DFT results

an isolated neutral In–Bi atom pair (different orbitals for different spins, lowest state found) was studied in scalar-relativistic PBE0 (remark: unlike r2SCAN's), where its difference between the numbers of majority- and minority-spin electrons at 0.45 Å equals 2 and its difference between the numbers of majority- and minority-spin electrons at 0.5 Å equals 2.

Within r²SCAN with HSE06 band edges, Nᵢ in carbon (C) in No. 227 (remark: a lower state may be missing; such peaks were too low in GaN) is found to have a PL band maximum ħω_max for radiative capture of a VBM hole in charge state -1 of 3.99 eV.

Within HSE06-D3(BJ)//r²SCAN+rVV10, RuO4 adsorbed on a full inhibitor layer of trimethoxy(phenyl)silane (bound by SiPh(OMe)3 + H* → SiC8H11O2* + CH4O; 2.1 per nm²), less one molecule per cell, on a-SiO₂ slab with 4.1 surface OH per nm² (in-plane cell area 1.45 nm²) (remark: not checked against measurements; one patch of a glass that a learned potential made; the reference layer relaxed to a lower form; the slab has a lower form) is found to have a non-dissociative adsorption energy (negative if bound) of -0.67 eV.

Mo(CH₂CHCHCH₂)(CH₂CHCHCH)* → Mo(CH₂CHCHCH₂)* + CH₂CHCHCH* on Mo(110) was studied in RPBE//rev-vdW-DF2 (remark: this method puts whole depositions too far uphill), where its reaction energy E_rxn, non-interacting separate adsorbates equals -0.11 eV.

an isolated neutral Ar–Se atom pair (lowest state identified, atoms colliding head-on, vs. initial relative kinetic energy) was studied in scalar-relativistic Hartree-Fock (remark: not checked against measurements), where its r_min(E = 1 eV) equals 2.559 angstrom, its r_min(E = 3 eV) equals 2.116 angstrom, its r_min(E = 10 eV) equals 1.629 angstrom, its r_min(E = 30 eV) equals 1.339 angstrom, its r_min(E = 100 eV) equals 1.044 angstrom and its r_min(E = 300 eV) equals 0.768 angstrom.

Within PBEsol ΔSCF on r²SCAN geometries, the C_{Si}-C_{N} complex in β-silicon nitride (charge -3, on the N site with 3 Si at 1.73 to 1.74 Å, atom: Si with 3 N at 1.72 to 1.75 Å and 1 C at 1.81 Å, 1.8 Å from the defect) (remark: such values missed their lab check; the frozen core may make Si's shifts 10 to 20% too large) is found to have a Si 2p core-level shift (CLS) referenced to the ideal bulk crystal of -2.08 eV.

the gas-phase reaction ScBr3 → ScBr2 + Br was studied in rev-vdW-DF2//PBE0-D3(BJ) (remark: not checked against measurements), where its ΔrH(298 K) equals 428.1 kJ/mol.

Within r²SCAN+rVV10, the reaction HfCp2Cl2 → Hf(C5H5)2Cl* + Cl* (HfCp2Cl2 = dichlorobis(cyclopentadienyl)hafnium) on clean (111) facet of Pt (in-plane cell area 1.07 nm²) (remark: this method missed its lab check on barriers; its electronic state is in doubt; the saddle covers only part of the step; the saddle may be that of another motion) is found to have a transition-state energy referenced to the reactants at infinite separation of -1.40 eV.

Within r²SCAN-D4//ωB97X-D3(BJ), the gas-phase ion-pair formation e⁻ + NiCp(OH) → NiCp⁺ + OH⁻ + e⁻ (remark: not checked against measurements) is found to have a 0 K thermochemical limit for the reaction of 9.33 eV.

Within ωB97X-D3(BJ), gaseous CH2I (name: iodomethyl radical) is found to have a harmonic normal-mode frequency no. 1 of 6 counted from the lowest of 251 1/cm, a harmonic normal-mode frequency no. 2 of 6 counted from the lowest of 655 1/cm, a harmonic normal-mode frequency no. 3 of 6 counted from the lowest of 864 1/cm, a harmonic normal-mode frequency no. 4 of 6 counted from the lowest of 1381 1/cm, a harmonic normal-mode frequency no. 5 of 6 counted from the lowest of 3199 1/cm and a harmonic normal-mode frequency no. 6 of 6 counted from the lowest of 3344 1/cm.

Within ωB97M-V//ωB97X-D3(BJ), the gas-phase dissociation VO(OMe)⁺ → VO + OCH3⁺ (rearranged) (remark: not checked against measurements; unsure, as CCSD(T) disagrees) is found to have a dissociation energy D_0 of 3.38 eV.

a single Co adatom on 0.25 ML C/Co(0001) was studied in transition-state theory on r²SCAN+rVV10 with RPBE's prefactor (remark: not checked against measurements; the added element's arrangement is assumed), where its per-path rate constant for hopping in the lowest-barrier direction at 25 °C equals 0.0038 s⁻¹, its per-path rate constant for hopping in the lowest-barrier direction at 100 °C equals 4.7 s⁻¹, its per-path rate constant for hopping in the lowest-barrier direction at 250 °C equals 16000 s⁻¹ and its per-path rate constant for hopping in the lowest-barrier direction at 400 °C equals 1.4e+06 s⁻¹.

Within RPBE//r²SCAN+rVV10, the etch step *Zr + *OH + HBr(g) → *Zr-Br + H2O(g) (HBr turning OH into H2O; once the site has reacted with 1 HBr) on bare monoclinic ZrO2(-111) (1.33 nm² cell) (remark: not checked against measurements) is found to have a forward activation barrier starting from the adsorbed reactant of 0.06 eV, an energy of the TS referenced to the separated reactants of 0.11 eV, a reverse activation barrier relative to the adsorbed products of 0.32 eV and an overall barrier height with desorption, max(Ej − Ei) for state j after state i of 0.11 eV.

Within CCSD(T)//ωB97X-D3(BJ), dissociative electron ionisation of isolated RuO(OH)₂ (products: RuO(OH), OH⁺, 2 e⁻) (remark: not checked against measurements; some of this molecule's thresholds have a large triples correction; a ground state's spin is unsure) is found to have a 0 K thermochemical limit for the reaction of 16.23 eV.

Within PBEsol (partly with r²SCAN force constants) + T-matrix and Boltzmann transport, La_{Si} in 4H-silicon carbide in No. 186 (polytype 4H, cubic (k) Si site, charge state -1, N_def = 1E20 cm^-3, carrier scattering of phonons omitted) (remark: the same calculation in r2SCAN missed its lab check on dopants that give free carriers; the defect's scattering is probably a little low; from a small supercell, whose images affect the defect strongly) is found to have a ⟨τph-def⁻¹⟩ at 2 THz of 13 ns⁻¹, a ⟨τph-def⁻¹⟩ at 3 THz of 690 ns⁻¹, a ⟨τph-def⁻¹⟩ at 4 THz of 76 ns⁻¹, a ⟨τph-def⁻¹⟩ at 6 THz of 64 ns⁻¹, a ⟨τph-def⁻¹⟩ at 8 THz of 110 ns⁻¹ and a ⟨τph-def⁻¹⟩ at 12 THz of 100 ns⁻¹.

SiH(a) → H(a) + Si(a) on the Ru(0001) surface predosed with oxygen to a coverage of 11.8 atoms/nm² (slab cell with a surface area of 1.02 nm²) was studied in r²SCAN+rVV10//rev-vdW-DF2 (remark: not checked against measurements), where its reaction energy E_rxn, non-interacting separate adsorbates equals 0.49 eV.